Task: estimate the B3LYP-D4/C-PCM with no outer waters result for aqueous [Bi(H2O2)(OH)(H2O)4]²⁺ (distorted pentagonal pyramidal, singlet, ligand bound by 1 OH, protonated at O and coordinated O; ligand, in any protonation state: peroxide).
Answer: bond length from Bi to the ligand's OH 2.656 Å, Bi–O distance to the hydroxido ligand 2.125 Å, distance from Bi to the nearest coordinated water oxygen 2.447 Å and Bi–H2O bond length (max) 2.511 Å